Sr2CdBiSb (Cmc21) by MACE-MPA-0 (machine-learned potential) -> formation energy -0.78 eV/atom
LaSnBi2 (P4/mmm) by optPBE-vdW -> electronic density of states near the Fermi level (within about 0.4 eV) 0.653 states/eV per atom